Simulation summary

With r²SCAN+rVV10, we obtain for a (11-20)-oriented Zn2Sc2O5 surface (space group R3m, No. 160) a semi-local DFT electron affinity (EA) of 2.35 eV and a semilocal IP of 5.37 eV.
Calculations on the (110) surface of chalcopyrite BeSiAs2 (space group I-42d) with r²SCAN+rVV10 yield a semi-local DFT electron affinity (EA) of 4.13 eV and a semilocal IP of 5.33 eV.
Calculations on a (001)-oriented Na2BeB2O5 surface (space group C2/c, No. 15) with r²SCAN+rVV10 yield a semi-local DFT electron affinity (EA) of -0.02 eV and a semilocal IP of 5.70 eV.
With DFT (r2SCAN), we obtain for the (001) surface of Pr2Te4O11 (space group C2/c) (remark: 4f levels left out) a semi-local DFT electron affinity (EA) of 1.82 eV and a semilocal IP of 5.76 eV.